{"compound": "Ni2CuZn", "space_group": "Fm-3m", "method": "r2SCAN", "average volume per atom [Å³/atom]": 11}